Calculated properties

LC-ωPBE-D3(BJ)/SMD//B3LYP-D4 predicts that H3PO4-induced splitting of MoO2(OH)-OMoO2OH (MoO3 model cluster) at its Mo–O bond under aqueous conditions (plus 4 explicit H2O, etchant conc. 1 M, route beginning with attachment of the incoming group to the metal) (remark: this method missed its lab check; includes the metal's uptake of water; the metal may hold too few waters; forms with a further bridge, which can be much lower, were left out) has a G(reactant complex) − G(separated reactants) at 25 °C of -4.2 kJ mol⁻¹, an activation free energy from the separated reactants to the first transition state (Mo–O bond formation) at 25 °C of 2.5 kJ mol⁻¹, a ΔG of the first intermediate (bond unbroken, new non-aqua ligand on the metal) vs. separated reactants at 25 °C of -24.9 kJ mol⁻¹, a free energy of the hydrogen-transfer transition state TS2 with respect to the isolated reactants at 25 °C of 2.1 kJ mol⁻¹, a Gibbs energy of the 2nd intermediate with respect to the infinitely separated reactants at 25 °C (bond retained, new group other than water coordinated to the metal) of -6.6 kJ mol⁻¹ and a free energy of the third transition state (Mo-O bond breaking) with respect to the isolated reactants at 25 °C of 18.2 kJ mol⁻¹. LC-ωPBE-D3(BJ)/SMD//B3LYP-D4 predicts that aqueous-phase scission of the silicon–germanium bond in SiH2(GeH3)-GeH3 (a molecular model for SiGe) by the OH⁻ ion (extra explicit waters: 4, etchant: 1 M, mechanism: associative) (remark: this method missed its lab check) has a G(reactant complex) − G(separated reactants) at 25 °C of 30.1 kJ mol⁻¹, an activation free energy from the separated reactants to the first transition state (Si–O bond formation) at 25 °C of 56.2 kJ mol⁻¹, a relative free energy ΔG of the adduct IM1 at 25 °C (separated reactants taken as zero) of 39.6 kJ mol⁻¹, a relative Gibbs energy ΔG of INT2 (bond cleaved, incoming group bound to the central atom, 25 °C, separated reactants as zero) of 37.0 kJ mol⁻¹, a Gibbs energy ΔG of transition state 3 (hydrogen transfer step) with respect to infinitely separated reactants at 25 °C of 40.6 kJ mol⁻¹ and a relative free energy of the product complex (PC) at 25 °C, with the sum of the isolated reactants set to zero of -53.5 kJ mol⁻¹. ωB97M-V/SMD//B3LYP-D4 predicts that the reaction of Si(NHSiH3)F2-NHSiH3 (cluster model of silicon nitride) with HO2⁻ in water that cleaves the Si-N bond of the cluster while leaving the O-O bond of HO2⁻ intact (extra explicit waters: 3, etchant: 1 M, mechanism: associative) (remark: this method missed its lab check) has a G(reactant complex) − G(separated reactants) at 25 °C of 17.5 kJ mol⁻¹, an activation free energy from the separated reactants to the first transition state (Si–O bond formation) at 25 °C of 27.0 kJ mol⁻¹, a relative free energy ΔG of the adduct IM1 at 25 °C (separated reactants taken as zero) of -30.7 kJ mol⁻¹, a ΔG(IM2) relative to isolated reactants (adduct, T = 25 °C) of 4.5 kJ mol⁻¹, a free energy of the third transition state (Si-N bond breaking) with respect to the isolated reactants at 25 °C of 15.7 kJ mol⁻¹ and a relative free energy of the product complex (PC) at 25 °C, with the sum of the isolated reactants set to zero of -56.3 kJ mol⁻¹. ωB97M-V/C-PCM//B3LYP-D4 gives the aqueous cleavage of the Si-C bond of Si(OH)F2-CH2SiH3 (a cluster model of SiC or SiCO) by F⁻ with NH4⁺ (1 M pre-complexed etchant, +3 explicit H2O, associative route) (remark: this method missed its lab check) a G(reactant complex) − G(separated reactants) at 25 °C of 14.0 kJ mol⁻¹, an activation free energy from the separated reactants to the first transition state (Si–F bond formation) at 25 °C of 27.2 kJ mol⁻¹, a free energy ΔG of the reaction intermediate referenced to infinitely separated reactants (adduct, 25 °C) of 5.9 kJ mol⁻¹, a relative free energy of the second TS (reference: separated reactants), Si–O bond forming and Si–C bond breaking with transfer of H, 25 °C of 136.2 kJ mol⁻¹ and a relative free energy of the product complex (PC) at 25 °C, with the sum of the isolated reactants set to zero of -96.5 kJ mol⁻¹.